First-principles data

formula	system	theory	remark	result
amorphous SiO2 with 4.1 Si-CH3 per nm²	surface Si atom (bonded to 2 O and C, and to F of the adsorbate; 1.9 Å below the adsorbate-free surface's top heavy atom) beside reacted F2 (split into F (on Si) and CH3F (with CH3 from the slab, with no bond to the surface)), coverage 0.69 per nm²	r2SCAN ΔSCF on r2SCAN+rVV10 geometries	its lab check passed, but had no case like this; one small patch, and a learned potential made the glass; other products may be lower	BE(Si 2p3/2) relative to E_vac of the surface prior to adsorption (single-line experimental calibration) 107.72 eV; XPS chemical shift of Si 2p3/2 from the substrate component -0.37 eV; initial-state contribution to the substrate-referenced silicon 2p3/2 binding-energy shift -0.49 eV; final-state relaxation term in BE(Si 2p3/2) − BE(substrate Si 2p3/2) 0.12 eV
bare Si(100), with buckled dimers (p(2×2))	surface Si atom (bonded to 3 Si, and to In of the adsorbate; 0.1 Å below the adsorbate-free surface's top heavy atom) beside intact adsorbed InMe3, coverage 0.85 per nm²	PBEsol ΔSCF on r2SCAN+rVV10 geometries	its lab check passed, but had no case like this; at best metastable, as a reacted form is lower	BE(Si 2p3/2) relative to E_vac of the surface prior to adsorption (single-line experimental calibration) 103.84 eV; XPS chemical shift of Si 2p3/2 from the substrate component -0.50 eV
a-Si3N4 with 4.3 NH2/nm² and 4.3 NH/nm²	surface Si atom (bonded to 3 N, and to N of the adsorbate; 1.3 Å below the adsorbate-free surface's top heavy atom) beside intact adsorbed Hf(NMe2)4, adsorbed at a surface density of 0.86 × 10¹⁴ per cm²	PBEsol ΔSCF on r2SCAN+rVV10 geometries	its lab check passed, but had no case like this; one small patch, and a learned potential made the glass; the surface is metastable, as it has a lower form; a bond of the surface opens	BE(Si 2p3/2) relative to E_vac of the surface prior to adsorption (single-line experimental calibration) 105.86 eV; XPS chemical shift of Si 2p3/2 from the substrate component 0.75 eV
clean NiSi(010) slab (Miller indices referred to the Pnma cell with b shortest)	surface Si atom (bonded to 4 Ni and Si, and to Si of the adsorbate; 0.1 Å above the adsorbate-free surface's top heavy atom) beside reacted SiCl4 (split into Cl3Si (on Ni and Si) and Cl (on Si)), adsorbed at a surface density of 0.89 × 10¹⁴ per cm²	RPBE ΔSCF on r2SCAN+rVV10 geometries	its lab check passed, but had no case like this; the thin slab distorts; the surface is metastable, as it has a lower form; other products may be lower	Si 2p3/2 core-level binding energy (CLBE, Fermi-level reference, aligned to one measured peak) 99.28 eV; XPS chemical shift of Si 2p3/2 from the substrate component -0.40 eV
clean (0001) face of Al2O3 in the alpha phase	Si atom (bonded to N and 3 C; one of 2 alike) of intact adsorbed SiMe3(NHSiMe3), adsorbed at a surface density of 0.73 × 10¹⁴ per cm²	r2SCAN ΔSCF on r2SCAN+rVV10 geometries	its lab check passed, but had no case like this	BE(Si 2p3/2) relative to E_vac of the surface prior to adsorption (single-line experimental calibration) 106.28 eV
adsorbate-free (111) surface of CoSi2 with Si/Co/Si as its top three atomic layers	surface Si atom (bonded to 3 Co and 3 Si, and to Cl of the adsorbate; level with the adsorbate-free surface's top heavy atom; one of 2 alike) beside reacted BCl3 (split into BCl2 (on Co and Si) and Cl (on Co and Si)), adsorbed at a surface density of 0.91 × 10¹⁴ per cm²	PBEsol ΔSCF on r2SCAN+rVV10 geometries	its lab check passed, but had no case like this; other products may be lower	Si 2p3/2 core-level binding energy (CLBE, Fermi-level reference, aligned to one measured peak) 99.50 eV; XPS chemical shift of Si 2p3/2 from the substrate component -0.07 eV
bare, unpassivated (110) RuAl	Si atom (in C2H6FSi; bonded to F and 2 C, and to Ru of the surface) of reacted SiMe3F (split into C2H6FSi (on Ru) and CH3 (on Ru)), adsorbed at a surface density of 1.00 × 10¹⁴ per cm²	PBEsol ΔSCF on r2SCAN+rVV10 geometries	its lab check passed, but had no case like this; other products may be lower	Si 2p3/2 core-level binding energy (CLBE, Fermi-level reference, aligned to one measured peak) 100.30 eV